Calculated properties

C4HClN2S2 (P21/c) (at 1 GPa) was studied in PET-OMat-S+D3(BJ) (machine-learned potential) (remark: without LO-TO splitting), where its highest Γ-point phonon frequency equals 3104 cm⁻¹.
Within PET-OMat-S (machine-learned potential), β-Si2Sr (remark: without LO-TO splitting) is found to have a highest Γ-point phonon frequency of 416 cm⁻¹.
Within DFT (LDA), orthorhombic Fe2Si3Ti (Cmmm) (remark: without LO-TO splitting) is found to have a highest Γ-point phonon frequency of 458 cm⁻¹.
Within DFT-PBEsol, CuAu-ordered GaP0.5As0.5 (-1% equibiaxial strain in (001)) (remark: without LO-TO splitting) is found to have a highest Γ-point phonon frequency of 348 cm⁻¹.
orthorhombic HfN4TiV (Cmc21) was studied in DFT-PBEsol (remark: without LO-TO splitting), where its highest Γ-point phonon frequency equals 735 cm⁻¹.
Ni5Al (Pmmn) was studied in DFT-PBEsol (remark: without LO-TO splitting), where its highest Γ-point phonon frequency equals 351 cm⁻¹.
tetragonal Al4Cu3Ir (P4/mmm) was studied in MACE-MPA-0 (machine-learned potential) (remark: without LO-TO splitting), where its highest Γ-point phonon frequency equals 356 cm⁻¹.
Within DFT (LDA), monoclinic ordered Zn0.5Hg0.5Se (P21/m) (remark: without LO-TO splitting) is found to have a highest Γ-point phonon frequency of 255 cm⁻¹.
tetragonal Cu4TiYZr6 (I4mm) was studied in MACE-MPA-0 (machine-learned potential) (remark: without LO-TO splitting), where its highest Γ-point phonon frequency equals 183 cm⁻¹.
La2CoFeSi4 (Amm2) was studied in PET-OMat-S (machine-learned potential) (remark: without LO-TO splitting), where its highest Γ-point phonon frequency equals 397 cm⁻¹.
monoclinic ordered Mg0.5Hg0.5MnS0.5Te1.5 (Pm) was studied in PET-OMat-S (machine-learned potential) (remark: not the ground state; without LO-TO splitting), where its highest Γ-point phonon frequency equals 310 cm⁻¹.
rhombohedral Be4CdSe2Te3 (R3m) was studied in PET-OMat-S (machine-learned potential) (remark: without LO-TO splitting), where its highest Γ-point phonon frequency equals 539 cm⁻¹.
C4H15B11Br6Pb (P-1) was studied in rVV10 (remark: without LO-TO splitting), where its highest Γ-point phonon frequency equals 3112 cm⁻¹.
orthorhombic Au5Ta (Cmmm) was studied in MACE-MPA-0 (machine-learned potential) (remark: doubtful: it relaxed to a cell whose proportions differ from the given one's by over 8%; without LO-TO splitting), where its highest Γ-point phonon frequency equals 129 cm⁻¹.
Within PET-OMat-S (machine-learned potential), tetragonal Al3Co4Si (P4/mmm) (remark: without LO-TO splitting) is found to have a highest Γ-point phonon frequency of 394 cm⁻¹.
tetragonal BiCd2Cs2Sb (P4mm) was studied in DFT-PBEsol (remark: without LO-TO splitting), where its highest Γ-point phonon frequency equals 130 cm⁻¹.